First-principles data

amorphous InGaZnO4, O atom (neighbours Ga at 1.83 Å (which has 4 O), Ga at 1.92 Å (4 O), In at 2.28 Å (4 O); 2.8 Å from the defect) at an O vacancy (charge 0; the missing O was bonded to 2 In and 2 Ga; nearest metals In at 1.6 Å, Ga at 2.0 Å, Ga at 2.4 Å, In at 2.6 Å and Zn at 2.9 Å); LAK with a full core hole on r²SCAN geometries (remark: such values missed their lab check; a learned potential made the glass); shift in the O K-edge absorption threshold with respect to the same atom without the defect -0.87 eV; O K-edge absorption centroid shift relative to the same atom without the defect -0.21 eV
alpha-quartz SiO2 (P3221), Al_Si–N_O complex, charge 0, C1 symmetry, local vibrational mode: the only one, mainly a stretch of Si-N, in a phonon gap; r2SCAN meta-GGA (remark: its lab check passed, but had no case like this; may lie within the host's longitudinal optical band); harmonic vibrational frequency 886 1/cm
Ru (P63/mmc), Sn substituting for Ru at the (10-11) coherent twin boundary; r2SCAN meta-GGA (remark: not checked against measurements); E_seg at the tighter in-plane site of the fault, negative for binding -0.180 eV; minimum segregation energy among sites near the fault, negative if attractive -0.181 eV
Mo (Im-3m), self-supporting film (orientation (110), thickness 1.12 nm), 5 atomic layers, with 7.1 N atoms/nm² adsorbed in an ordered layer on the top face, 300 K, current along [001]; r2SCAN meta-GGA (remark: not checked against measurements); Sharvin conductance per unit width 11.7 G₀/nm; ballistic conductance normalised to cross-sectional area 0.812 ×10¹⁵ S/m²; ballistic conductance per unit area relative to bulk 0.660; relative conductivity σ/σ_bulk (constant-τ approximation, same τ for both) 0.473; ballistic conductance normalized to the clean-film value in the same crystallographic direction 0.597
Cl-covered monoclinic HfO2(-111), 9.2 Cl atoms/nm², reaction Hf* + 4 Cl* + 2 pyridine(g) → Hf vacancy + HfCl4(py)2(g) (py = pyridine) at a top Hf atom (originally bonded to 4 O and 3 Cl), 1.31 nm² cell; r²SCAN+rVV10 (remark: not checked against measurements; includes the strain of a crowded layer; may include a rearrangement of the surface); overall energy of reaction per atom etched -0.63 eV
Ti(OMe)4 adsorbed on Si(100)-(2×1), with one Cl on each dimer atom, coverage 0.85 per nm², reacted: TiC4H12O4Cl (with Cl from the surface, on Si); ωB97M-V//r²SCAN+rVV10 (remark: not checked against measurements; counts from the monomer, though the vapour can be largely dimers; other products may be lower); reactive chemisorption energy, gas-phase reference (negative = exothermic) -1.04 eV
clean (110) facet of W, reaction Hf(OtBu)4 → Hf(OtBu)3* + OtBu* (Hf(OtBu)4 = tetrakis(tert-butoxo)hafnium) at a full inhibitor layer of ethanol (bound by EtOH → C2H5O* + ½ H2; 6.7 per nm²), less one molecule per cell,, 1.48 nm² cell, gas at 10 Pa; transition-state theory on r²SCAN+rVV10 (remark: not checked against measurements; a higher saddle may lie on the way; an inhibitor lifts off the surface, over an unknown barrier; from a constrained structure, not a true saddle; includes a rearrangement of the surface; the inhibitors move aside, over an unknown barrier; the reference layer relaxed to a lower form; with estimated vibrations); log10 of the prefactor of the reaction from the adsorbed state in s⁻¹ at 250 °C 9.8; log10 of the rate constant from the adsorbed state in s⁻¹ at 250 °C -9.0
bare TiN(100), reaction Zr(NMe2)4 → Zr(NMe2)3* + NMe2* (Zr(NMe2)4 = tetrakis(dimethylamido)zirconium), 1.16 nm² cell, gas at 10 Pa; transition-state theory on rev-vdW-DF2//r²SCAN+rVV10 (remark: this method missed its lab check on sticking probabilities; crowded by its periodic images; with estimated vibrations); log10 of the rate constant from the adsorbed state in s⁻¹ at 250 °C 2.1
amorphous Al2O3 with 7.2 OH per nm², reaction O-[C4H12NSi]* + MoCp2H2 → O-MoH(C5H5)2* + [C4H12NSi]H (MoCp2H2 = bis(cyclopentadienyl)dihydridomolybdenum) at a full inhibitor layer of bis(dimethylamino)dimethylsilane (bound by SiMe2(NMe2)2 + H* → SiC4H12N* + C2H7N; 1.8 per nm²), less one molecule per cell,, 1.11 nm² cell, gas at 10 Pa; transition-state theory on optB88-vdW//r²SCAN+rVV10 (remark: not checked against measurements; from a constrained structure, not a true saddle; one patch of a glass that a learned potential made; the slab has a lower form; with estimated vibrations); log10 of the net rate per site in s⁻¹ at 150 °C, ignoring competing reactions -23.6; log10 of the net rate per site in s⁻¹ at 250 °C, ignoring competing reactions -18.3; log10 of the net rate per site in s⁻¹ at 350 °C, ignoring competing reactions -15.6
reaction TiCpCl3(g) + 7/2 SiH3N(CH3)2(g) → TiSi2(s) + 7/2 CH3NCH2(g) + 3/2 SiCl2(g) + 5/2 C2H4(g) + 9/2 H2(g); CCSD(T) with measured sublimation enthalpies and rev-vdW-DF2's formation energy of the solid; enthalpy of reaction at 298 K 7.00 eV
anatase TiO2 (I41/amd), vacancy of Ti, charge -1, spin 1/2, about Cs symmetry, nucleus: Ti with 6 O at 1.85 to 2.04 Å, 2.04 Å from the atom with the most spin; PBEsol on HSE06 geometries (remark: this charge is never the stable one; the state is in doubt); ⁴⁷Ti isotropic hyperfine coupling constant 2.80 MHz; A_dip(⁴⁷Ti) (A∥ = A_iso + 2A_dip) 0.41 MHz; e²qQ/h of ⁴⁷Ti 47.8 MHz; spin-up minus spin-down electron count in the atom's Voronoi cell -0.014 electrons
polar orthorhombic (Pca21) HfO2 with Sr on 3.12% of the cation sites and compensating vacancies on 1.56% of the O sites, (111) film at +3% biaxial strain, one quasi-random Hf31SrO63 cell, uniform polarization reversal with the polar and spacer layers swapping roles; GGA-PBEsol (remark: not checked against measurements); energy barrier for polarization reversal 48.3 meV per formula unit; energy of the switched state referenced to the as-built state, dopants staying on the same sites 7.7 meV per formula unit; switched charge density along c divided by two (Ps) 41.6 μC cm⁻²